At the r2SCAN+rVV10 level, monoclinic Er6Al2Ge7 in C2/m, monoclinic shows a work of adhesion to Mg(0001) by r2SCAN+rVV10 of 1.59 J/m² and a wetting ratio with Mg(0001) by r2SCAN+rVV10 of 1.125.
At the r2SCAN+rVV10 level, orthorhombic Y2Sn in Pnma, orthorhombic shows a work of adhesion to Mg(0001) by r2SCAN+rVV10 of 1.60 J/m² and a wetting ratio with Mg(0001) by r2SCAN+rVV10 of 1.131.